We ran r2SCAN on a neutral La monovacancy in LaHfNbN3 (space group P2_1/m) (24-atom supercell, referenced to the pure elements) and found that its E_f is 4.06 eV. When a neutral Ag monovacancy in NaAg3S2 (space group Fd-3m) (24-atom supercell, referenced to the pure elements) is calculated with AM05 (remark: doubtful: it includes the strain energy of another functional's geometry), the E_f is 0.53 eV. We ran PET-OMat-S (machine-learned potential) on neutral C at an interstitial site in Y3N2 (space group R-3m) (N-rich environment, 35 atoms per supercell) and found that its E_f is -0.45 eV. We ran MACE-MPA-0 (machine-learned potential) on a neutral S monovacancy in AgS2 (space group Pa-3) (S-rich environment, 24 atoms per supercell) and found that its E_f is 0.84 eV. We ran r2SCAN on a neutral Ru-on-Al antisite defect in La6RuNi4Al3Sn (space group P-6m2) (30-atom supercell, referenced to the pure elements) and found that its E_f is 0.93 eV. When a neutral Zr monovacancy (next to 3 C and 2 O) in Zr8C4O3 (space group C2/m) (30-atom supercell, referenced to the pure elements) is calculated with PET-MAD-S 1.6 (machine-learned potential), the E_f is 3.79 eV. We ran r2SCAN on a neutral Cr-on-W antisite in WCr2 (space group Fd-3m) (24-atom cell, Cr-rich) (remark: doubtful) and found that its E_f is 1.23 eV. We ran HSE06 on a neutral Y monovacancy (next to 3 As, 1 Ge and 2 S) in Y8GeAs4S3 (space group R-3m) (32-atom supercell, referenced to the pure elements) (remark: doubtful: it includes the strain energy of another functional's geometry) and found that its E_f is 4.41 eV. When a neutral In vacancy (next to 5 In) in BaZnIn6 (space group P4/mmm) (32-atom cell, from the pure elements) is calculated with r2SCAN+rVV10, the E_f is 0.39 eV. We ran SCAN on a neutral Se vacancy (site 1 of 5) in WMo3S3Se5 (space group P1) (24-atom cell, from the pure elements) (remark: doubtful: it includes the strain energy of another functional's geometry) and found that its E_f is 2.72 eV. We ran r2SCAN+D3(BJ)-ATM on a neutral Pt monovacancy (site 1 of 4) in Ti2Pt9Zn (space group P4/mmm) (24-atom supercell, referenced to the pure elements) and found that its E_f is 1.83 eV. We ran SevenNet-l3i5 (machine-learned potential) on a neutral Sb-on-Rh antisite (11-fold site) in SrRh6SbAs3 (space group P-6m2) (33-atom cell, from the pure elements) and found that its E_f is 1.90 eV. We ran r2SCAN on a neutral N-on-C antisite defect (site 1 of 2) in Nb3AlC2N2 (space group P3m1) (32-atom supercell, referenced to the pure elements) and found that its E_f is -1.89 eV. When a neutral Mo monovacancy in W3Mo3Al2 (space group R32) (32-atom supercell, referenced to the pure elements) is calculated with rev-vdW-DF2 (remark: doubtful: it includes the strain energy of another functional's geometry), the E_f is 3.54 eV. When a neutral Cd-on-Zn antisite in CdHg2ZnTe4 (space group P-4m2) (32-atom cell, from the pure elements) is calculated with PET-OMAD-S+D3(BJ) (machine-learned potential), the E_f is 0.05 eV. When a neutral Y-on-Pb antisite in Y5NiPb3 (space group P63/mcm) (36-atom cell, from the pure elements) is calculated with r2SCAN, the E_f is 2.65 eV. We ran HSE06 on a neutral Co monovacancy (site 1 of 2) in NbCo2Sn (space group Pmma) (32-atom supercell, referenced to the pure elements) (remark: doubtful: it includes the strain energy of another functional's geometry) and found that its E_f is 0.40 eV. When a neutral H interstitial in SnSiGe2 (space group Amm2) (32-atom cell, from the pure elements) is calculated with rMS-RPBEl (remark: doubtful: it includes the strain energy of another functional's geometry), the E_f is 1.38 eV. We ran r2SCAN+D3(BJ)-ATM on a neutral Pt vacancy (site 3 of 4) in Pt9InSn2 (space group P4/mmm) (24-atom cell, from the pure elements) and found that its E_f is 1.18 eV. When a neutral S monovacancy (next to 3 Pt) in IrPt2S6 (space group C2/m) (27-atom supercell, referenced to the pure elements) is calculated with r2SCAN+D3(BJ)-ATM, the E_f is 1.84 eV. We ran r2SCAN+SOC on a neutral Zn monovacancy in Nb3Zn (space group Pm-3n) (Nb-rich environment, 32 atoms per supercell) (remark: doubtful: it includes the strain energy of another functional's geometry) and found that its E_f is 3.06 eV. When a neutral Nb monovacancy (site 3 of 3) in Hf5Nb3CN7 (space group Pm) (32-atom supercell, referenced to the pure elements) is calculated with LDA (remark: doubtful: it includes the strain energy of another functional's geometry), the E_f is 1.54 eV. When a neutral Se monovacancy (site 2 of 4) in NbWMo2Se8 (space group Imm2) (24-atom supercell, referenced to the pure elements) is calculated with HSE06 (remark: doubtful: it includes the strain energy of another functional's geometry), the E_f is 3.35 eV. When a neutral Sc monovacancy (next to 3 Ga and 4 Si) in Sc4Ga3Si (space group Pmm2) (32-atom supercell, referenced to the pure elements) is calculated with mBEEF (remark: doubtful: it includes the strain energy of another functional's geometry), the E_f is 3.39 eV. When a neutral Pb-on-S antisite defect (site 3 of 3) in Pb8S5SeTe2 (space group P2/m) (32-atom supercell, referenced to the pure elements) is calculated with PET-OMAD-S (machine-learned potential), the E_f is 2.35 eV. We ran r2SCAN on a neutral As vacancy in InGa2N2As (space group Imm2) (30-atom cell, from the pure elements) and found that its E_f is -1.15 eV. When a neutral N monovacancy (next to 1 Ti and 5 Zr) in Zr3TiN4 (space group Cmmm) (32-atom supercell, referenced to the pure elements) is calculated with PBEsol, the E_f is 3.31 eV. When a neutral native La interstitial in LaZrGe (space group P4/nmm) (24-atom supercell, referenced to the pure elements) is calculated with vdW-DF3-opt2 (remark: doubtful: it includes the strain energy of another functional's geometry), the E_f is 1.36 eV. When a neutral Ca monovacancy (14-fold site) in Ca5P3H (space group P6_3/mcm) (36-atom supercell, referenced to the pure elements) is calculated with PBEsol, the E_f is 3.45 eV. When a neutral In monovacancy (site 1 of 2) in CdIn2S2Se2 (space group C2) (35-atom supercell, referenced to the pure elements) is calculated with r2SCAN+D3(BJ) (remark: doubtful: it includes the strain energy of another functional's geometry), the E_f is 5.62 eV. We ran r2SCAN on a neutral O monovacancy (site 1 of 2) in BaSr7Ti8O24 (space group Pm-3m) (40-atom supercell, referenced to the pure elements) (remark: doubtful: the cells may be in different spin or electronic states, so their differences needn't come from the stated change) and found that its E_f is 5.85 eV. We ran r2SCAN on a neutral Si-on-Pt antisite defect in Nb2PtSi2 (space group P4/mbm) (30-atom supercell, referenced to the pure elements) and found that its E_f is 2.31 eV.